Calculated properties

- substitutional Cu (Si site) at the (111) twin boundary of NiSi in the MnP structure, boundary loaded with 0.88 solute atoms per nm²: DFT (r2SCAN) (remark: the solute's site lies off the boundary plane) shortest Cu-Si distance 2.19 Å, shortest Cu-Ni distance 2.35 Å, expansion normal to the boundary, relative to the clean one -0.04 Å